Formula & Symmetry & Theory & net magnetic moment μ [μB/atom] \\
\hline
MnPdSb$_{6}$ & C2/m, No. 12 & DFT-r2SCAN & 0.00 \\
Pt$_{2}$TlBi & P$\bar{6}$m2, No. 187 & rev-vdW-DF2 & 0.00 \\